Calculated properties

Q: What does r2SCAN+rVV10 give for the (1-10) face of Na2HfSi2O7 [P-1]?
A: The χ (semilocal DFT) is 1.09 eV and the semi-local DFT ionization potential (IP) is 6.53 eV.

Q: What does r2SCAN+rVV10 give for Rb3CuSe2 [R-3c] (face: (0 0 1))?
A: The relative area of the {001} form in the equilibrium morphology is 0.0 %.